Simulation summary

monoclinic La₈CoNi₂ (#12) / r2SCAN meta-GGA / shear modulus: 12.4 GPa / Young's modulus E: 32.1 GPa / Poisson's ratio ν: 0.29 / crystal density: 6.28 g/cc / hydrostatic bulk modulus: 25.0 GPa / elastic anisotropy (universal index): 1.0
rhombohedral CrMoF₆ (#148) / r2SCAN+U / shear modulus: 30.6 GPa / Young's modulus E: 69.8 GPa / Poisson's ratio ν: 0.14 / crystal density: 4.23 g/cc / hydrostatic bulk modulus: 28.3 GPa / elastic anisotropy (universal index): 4.9
tetragonal LaPd₄Sb₂ (#136) / r2SCAN meta-GGA / shear modulus: 37.9 GPa / Young's modulus E: 103 GPa / Poisson's ratio ν: 0.36 / crystal density: 9.59 g/cc / hydrostatic bulk modulus: 119 GPa / elastic anisotropy (universal index): 0.53
hexagonal MgFe₆Ge₆ (#191) / r2SCAN meta-GGA / shear modulus: 74.4 GPa / Young's modulus E: 187 GPa / Poisson's ratio ν: 0.25 / crystal density: 7.34 g/cc / hydrostatic bulk modulus: 126 GPa / elastic anisotropy (universal index): 0.46; vs measured: density = 7.3 g/cm³